DFT results

r2SCAN+U predicts that rhombohedral PbMnF<sub>6</sub> (R-3, #148) has a mass per unit volume of 5.06 g/cm3 and an energy relative to the most stable decomposition products of 154 meV atom⁻¹. r²SCAN predicts that tetragonal HfMnIr<sub>2</sub> (P4/mmm, #123) has a mass per unit volume of 16.45 g/cm3, an energy relative to the most stable decomposition products of -75 meV atom⁻¹, a cohesive energy E<sub>c</sub> of 6.80 eV/atom and a density of states at the Fermi energy of 0.29 per eV per atom.